{"compound": "hydroxylated m-HfO₂(-111) (2.3 terminal OH, 2.3 bridging OH and 2.3 H₂O per nm²)", "system": "reaction O-H* + Zr(NMe2)4 → O-Zr(NMe2)3* + HNMe2 (first ligand exchange), periodic surface cell, 1.31 nm²", "method": "r2SCAN+rVV10", "remark": "other bonds change too", "H-N distance at the transition state (a bond that the reaction forms) [Å]": 1.40, "Zr-O distance at the transition state (a bond that the reaction forms) [Å]": 2.24, "O-H distance at the transition state (a bond that the reaction breaks) [Å]": 1.11, "Zr-N distance at the transition state (a bond that the reaction breaks) [Å]": 2.16, "lower bound on the transition state's imaginary frequency [cm-1]": 83}